Simulation summary

AgCuGa4 in P4/mmm
functional: PBEsol
E_f: -0.05 eV atom⁻¹

tetragonal CaAu4P2 in P42/mnm
functional: r2SCAN
remark: doubtful: the cell's symmetry or starting geometry may have kept it from a lower structure
E_f: -0.34 eV atom⁻¹

monoclinic TaMo4Si3 in C2/c, neutral Ta vacancy, supercell of 32 atoms
functional: r2SCAN+SOC
near-Fermi-level density of states (DOS, window half-width ≈ 0.4 eV): 0.578 states/eV per atom

beta-molybdenum disilicide, Sn substituting for Si, site fraction 1/18
functional: HSE06
calculated largest energy gap near the Fermi level: 0.463 eV
calculated E_gap (HOMO-LUMO): 0.463 eV

Ag2GaAl6 in C2/m, (100) surface, 12.7 Å film
functional: PBEsol
near-Fermi-level density of states (DOS, window half-width ≈ 0.2 eV): 0.457 states/eV per atom

MnGeO3 in C2/c, (001) surface, 7.7 Å film
functional: HSE06
remark: not the ground state
net magnetic moment μ: 1.00 μB per atom

trigonal SrRuTeO6 in P312
functional: HISS
atomic volume: 13.9 Å^3/atom

monoclinic SrCaAg in C2/m, (110) slab, slab thickness = 12.1 Å
functional: HSE06
remark: doubtful: it includes the strain energy of another functional's geometry
E_surf: 0.57 J/m^2

monoclinic SnTaO3 in C2, (100) slab, slab thickness = 7.7 Å
functional: r2SCAN
E_surf: 0.80 J/m^2

CdO, (10-10) film, about 13 Å thick, with Te for the outermost O
functional: TASK
remark: doubtful
vacuum work function: 3.77 eV

tetragonal Cs2PtH4 in P42/mnm, Fe substituting for Pt, site fraction 1/4
functional: PBEsol
substitutional energy: 3.38 eV

palladinite (palladium oxide)
functional: HSE06
calculated largest energy gap near the Fermi level: 0.955 eV
calculated E_gap (HOMO-LUMO): 0.955 eV
experiment: band gap = 1.0 eV